## ScRu2BP (Cmcm)
DFT-r2SCAN results
lowest optical phonon at the zone centre (negative if imaginary): 82.10 cm⁻¹

## CaZrSeO6 (P312)
BEEF-vdW results
lowest optical phonon at the zone centre (negative if imaginary): 66.66 cm⁻¹

## Ti2W5 (C2/m)
EAM (force field) results
lowest optical phonon at the zone centre (negative if imaginary): 108.8 cm⁻¹

## Sr2CaI6 (C2/m)
PET-OMat-S+D3(BJ) (machine-learned potential) results
lowest optical phonon at the zone centre (negative if imaginary): 19.12 cm⁻¹

## MgSnZnSe3 (P3m1)
PET-OMat-S (machine-learned potential) results
lowest optical phonon at the zone centre (negative if imaginary): 29.84 cm⁻¹

## RbBaCl3 (P4/mbm)
DFT-PBEsol results
lowest optical phonon at the zone centre (negative if imaginary): -47.58 cm⁻¹

## SrPdAl3 (I4mm)
DFT-PBEsol results
lowest optical phonon at the zone centre (negative if imaginary): 103.0 cm⁻¹

## Au3BiTe4 (C2/m)
PET-OMat-S (machine-learned potential) results
lowest optical phonon at the zone centre (negative if imaginary): -58.65 cm⁻¹

## In3ScO6 (R-3)
MACE-MPA-0 (machine-learned potential) results
lowest optical phonon at the zone centre (negative if imaginary): 90.23 cm⁻¹

## SrAlBr6 (Fm-3m)
AM05 results
lowest optical phonon at the zone centre (negative if imaginary): -29.61 cm⁻¹

## MgY3Sn2 (P4/mmm)
DFT-HSE06 results
lowest optical phonon at the zone centre (negative if imaginary): 36.97 cm⁻¹

## HfTiZr4Si4 (P4/m)
DFT-PBEsol results
lowest optical phonon at the zone centre (negative if imaginary): 110.5 cm⁻¹

## Sn2ZrS6, 2D sheet
DFT-r2SCAN results
lowest optical phonon at the zone centre (negative if imaginary): 32.16 cm⁻¹

## C6F8O4 (P-1), pressure: 1.5 GPa
HSE06+D3(BJ) results
lowest optical phonon at the zone centre (negative if imaginary): 55.05 cm⁻¹

## BaMg2Cd3 (P4/mmm)
DFT-PBEsol results
lowest optical phonon at the zone centre (negative if imaginary): 59.12 cm⁻¹

## LaFe2CoC (P4/mmm)
DFT-PBEsol results
lowest optical phonon at the zone centre (negative if imaginary): 110.5 cm⁻¹

## AuAlS2 (P4_2/m)
DFT-PBEsol results
remark: doubtful: it relaxed to a cell whose proportions differ from the given one's by over 8%
lowest optical phonon at the zone centre (negative if imaginary): 49.34 cm⁻¹
mean electronic relative permittivity: 4.896
long-wavelength refractive index (mean over directions): 2.213
birefringence (extraordinary less ordinary index): 0.051

## Pt2Ga2Sn (P-3m1)
DFT-PBEsol results
lowest optical phonon at the zone centre (negative if imaginary): 55.79 cm⁻¹

## Ti2SiPTe2 (P-4m2)
DFT (LDA) results
lowest optical phonon at the zone centre (negative if imaginary): 74.03 cm⁻¹

## ScHf2NbC4 (P2/m)
PET-OMAD-S (machine-learned potential) results
lowest optical phonon at the zone centre (negative if imaginary): 134.9 cm⁻¹

## Hf5Zn2Al (I4/mmm)
DFT-HSE06 results
lowest optical phonon at the zone centre (negative if imaginary): 80.91 cm⁻¹

## In4N2AsSb (Pmm2)
DFT-PBEsol results
lowest optical phonon at the zone centre (negative if imaginary): 42.59 cm⁻¹

## Rh2Co8Ni (C2/m)
PET-OMat-S (machine-learned potential) results
lowest optical phonon at the zone centre (negative if imaginary): 124.8 cm⁻¹

## Sr2ScTaO6 (P4/mmm)
DFT-PBEsol results
lowest optical phonon at the zone centre (negative if imaginary): -28.36 cm⁻¹
mean electronic relative permittivity: 4.872
long-wavelength refractive index (mean over directions): 2.207